Simulation summary

crystal  symmetry  system  method  remark  isotropic ³³S hyperfine coupling a [MHz]  axial ³³S hyperfine coupling b (A∥ = a + 2b) [MHz]
quartz (O2Si)  P3221, no. 154  complex of a substitutional B impurity at the Si site and a substitutional S impurity at the O site, charge 0, spin 1/2, about C1 symmetry, nucleus: S with 1 Si at 2.09 Å, part of the defect and with the most spin  r²SCAN on HSE06 geometries  the isotropic part lacks core polarization  39.8  81.4